Simulation summary

According to r2SCAN+rVV10, SrGa2As2 [R-3m] has a volume per atom of 24.1 Å^3/atom.

At the r2SCAN+rVV10 level, Cs2NbBr6 [Fm-3m] shows a density of 4.56 g cm⁻³, a ΔE vs. competing phases of -52 meV per atom and a cohesion energy of 3.51 eV per atom.

At the linear response in PBEsol level, HfZnAl [Imma] shows a λe-ph of 0.30.

At the r2SCAN+rVV10 level, K2Sn2Si2O7 [P-3m1] shows a calculated electronic band gap of 2.72 eV.